* hexagonal Hf-Pt-Al compound HfPtAl in #194: HSE06 hybrid DFT cell volume per atom 17 Å3/atom
* orthorhombic lutetium gallium oxide Lu3GaO6 in #36, at a pressure of 12 GPa: CHGNet 0.3.0+D3(BJ) (machine-learned potential) cell volume per atom 12 Å3/atom
* rhombohedral calcium cadmium zinc telluride CaCd2Zn2Te5 in #160: DFT (PBEsol) cell volume per atom 33 Å3/atom
* tetragonal Co-Mn-Al compound Co2MnAl in #123: HSE06 hybrid DFT (remark: doubtful) cell volume per atom 13 Å3/atom